With DFT (r2SCAN), we obtain for VSeO4 (P21/c, monoclinic) (spin polarisation off) (remark: doubtful) a calculated direct gap Eg,dir of 0.936 eV.